When the reaction [C4H12NSi]* + Ru(dmbd)(CO)3 → [C4H12NSi]Ru(dmbd)(CO)2* + CO (Ru(dmbd)(CO)3 = tricarbonyl(2,3-dimethylbutadiene)ruthenium) at a full inhibitor layer of bis(dimethylamino)dimethylsilane (bound by SiMe2(NMe2)2 + H* → SiC4H12N* + C2H7N; 2.1 per nm²), less one molecule per cell, on amorphous SiO₂ with 4.1×10¹⁴ OH/cm² (1.45 nm² surface unit cell) is calculated with r²SCAN+rVV10 (remark: an unconfirmed saddle; one patch of a glass that a learned potential made; the reference layer relaxed to a lower form; the slab has a lower form), the r‡(Ru–N) for the reacting atoms is 2.79 angstrom and the r‡(Ru–C) for the reacting atoms is 2.56 angstrom.